calcium molybdenum oxide (P4/nbm, No. 125)
functional: DFT (PBEsol)
remark: doubtful: two programs disagree under PBEsol
absorption index k at 193 nm: 0.885